First-principles data

Compound  Symmetry  Case  Theory  Remark  Result
acac-covered Ru(0001)  -  1.59 nm² cell, acac: acetylacetonate  rev-vdW-DF2  -  surface work function at 4.4 adsorbates/nm² 3.12 eV; mean atoms-in-molecules (Bader) net charge per adsorbate at 4.4 per square nanometre -0.67 e
Re1 Si1 Zr1  #189  crystal structure from r2SCAN  r2SCAN + Boltzmann transport with a constant mean free path  this method missed its lab check; so anisotropic that a polycrystal's value can lie far from the mean  ordinary low-field Hall coefficient RH for B ∥ a at 295 K (negative for electrons) 9.12 ×10⁻¹⁰ m³/C; ordinary Hall resistivity per unit field ρH/B at 295 K for weak B along c (negative for electron-like conduction) 34.5 ×10⁻¹⁰ m³/C; ordinary Hall effect (OHE) coefficient averaged over orientations at 295 K (weak field, negative for electrons) 17.6 ×10⁻¹⁰ m³/C
TiCl4 on the fully Ge–H terminated Ge(110) surface  -  molecular adsorption, coverage 0.74 nm⁻²  rev-vdW-DF2//r2SCAN+rVV10  not checked against measurements  Ead (negative values indicate attraction to the surface) -0.32 eV
gas-phase reaction [ZnH(SMe)]2 → 2 ZnH(SMe)  -  -  PBE0-D3(BJ)  not checked against measurements  298 K dissociation enthalpy 118.8 kJ mol⁻¹; reaction entropy ΔSr (298 K, 1 bar) 172 J/(mol K)
pre-reaction complex of the gas-phase oxidative addition Rh(CH2CHCH2)(CO) + H2O → RhH(CH2CHCH2)(OH)(CO)  -  2S+1 = 1  r2SCAN-D4//ωB97X-D3(BJ)  not checked against measurements  H − H(separated reactants) at 298 K -72.8 kJ mol⁻¹
atomic H adsorbed on α-cristobalite SiO2(101) with 4.9 single silanols per nm²  -  surface concentration 0.61E14 cm-2  r2SCAN+rVV10  -  closest nonbonded contact between adsorbate H and surface Si 3.29 Å
aqueous-phase hydrolysis of the In-Sb linkage by H3O⁺ in the In(OH)2(H2O)-SbH2 cluster representing InSb  -  1 M etchant, +3 explicit H2O, hydrolytic cleavage  r2SCAN-D4/SMD//B3LYP-D4  this method missed its lab check; the change with temperature is unreliable; the metal has fewer neighbors than in many solids, so may react far more easily than its film; the metal may hold too few waters; ωB97M-V's barriers on metals are below measured ones  decadic logarithm of the Eyring–Polanyi rate per bond in s⁻¹ at 80 °C with etchant at 1 mol dm⁻³ -4.3; decadic logarithm of the Eyring–Polanyi rate per bond in s⁻¹ at 160 °C with etchant at 1 mol dm⁻³ -1.0
calcium interstitial in amorphous Si3N4  -  charge +2, Fermi level at the gap centre, ⟨lowest-energy site⟩ averaged over the simulation cells  HSE06 on r2SCAN geometries  not checked against measurements; a learned potential made the glass; the guest binds to a flaw of the glass in some cells  solution energy referenced to the isolated Ca atom -3.38 eV
CF4 on Co(0001)  -  -  detailed balance with unit sticking on optB88-vdW//rev-vdW-DF2  the same calculation in rev-vdW-DF2 missed its lab check on binding energies  log₁₀ of the desorption rate coefficient in s⁻¹ at 200 °C 12.8; log₁₀ of the desorption rate coefficient in s⁻¹ at 300 °C 13.0; log₁₀ of the desorption rate coefficient in s⁻¹ at 400 °C 13.1
dissociation of TaOCl⁻ into TaCl⁻ and O in the gas phase  -  -  ωB97M-V//ωB97X-D3(BJ)  not checked against measurements  0 K dissociation energy 8.47 eV
monoclinic gallia  -  C replacing O complexed with C replacing O, charge -1, spin 1/2, on the O site with 3 Ga at a mean 1.87 Å and the O site with 3 Ga at a mean 1.87 Å, about C2h symmetry, nucleus: C with 1 C at 1.47 Å and 3 Ga at 1.99 Å, part of the defect and with the most spin, mean of 2 alike  DFT-HSE06  -  isotropic ¹³C hyperfine coupling constant 13.2 MHz; anisotropic ¹³C HFC A_aniso (A∥ = A_iso + 2A_aniso) 28.0 MHz; spin density integrated over the atom's Voronoi cell 0.283 electrons; s contribution to the site's PAW-sphere spin magnetisation 0.007 electrons; PAW-sphere p spin population of the atom 0.147 electrons
hydrogen interstitial defect in a-Ga-Zn-O, Ga/Zn = 5/1  -  Fermi level at the conduction band minimum (CBM), statistics over 32 possible electron trap sites  DFT-r2SCAN  a learned potential made the glass  fraction of sites with stable charge state +1 100 %